According to r2SCAN, Al₂Si₂B₂O₅N₂(PO₄)(OH) in P1, no. 1 has a bulk modulus of 46 GPa. At the HSE06 level, Na₅Ca₇Co₄N₁₂ (sodium calcium cobalt nitride) in Pm, no. 6 shows a calculated E_gap of 1.31 eV. At the HSE06 level, Mg₄Ni₃O₈ (magnesium nickel oxide) in I4/mmm, no. 139 shows a formation enthalpy of -2.09 eV per atom. According to PBEsol, Ni₁₂In₂AlTe₂ (nickel indium aluminum telluride) in I4mm, no. 107 has a volume per atom of 13.3 Å³ per atom. According to r2SCAN, the (221) face of BaIrO₂ (barium iridium oxide) in Cmcm, no. 63 has a specific surface energy of 0.85 J/m². At the r2SCAN level, Lu₆Zr₁₃N₂₀ (lutetium zirconium nitride) in R3̄m, no. 166 shows a volume per atom of 12.5 Å³ per atom. According to r2SCAN, BaPtSi₃ (barium platinum silicide) in I4mm, no. 107 has a shear modulus of 58 GPa and an E-modulus of 145 GPa. In experiments on SiS2 (Ibam), the density is 2020 kg/m³, or 2.02 g/cm³ (298 K) and the cohesive energy is 4.21 eV per atom (heats of formation). According to r2SCAN+rVV10, SiS₂ in P2₁/c, no. 14 has a crystallographic density D_x of 2.23 g/cc, a signed distance to the hull of all other phases (positive above) of -460 meV/atom and a cohesive energy of 4.41 eV per atom. At the r2SCAN level, Y₃Ni intermetallic in Pnma, no. 62 shows a bulk modulus of 52 GPa. According to r2SCAN, VMo₂S₄ (vanadium molybdenum sulfide) in C2/m, no. 12 has a magnetization M of 0.00 μB/atom. At the r2SCAN level, CoRu₃Si₄ (cobalt ruthenium silicide) in Im3̄m, no. 229 shows an average energy of a set of vacancies of 0.05 eV. According to r2SCAN+rVV10, the (001) surface of Ta4PdPb in P4/nmm has a WF of 4.37 eV.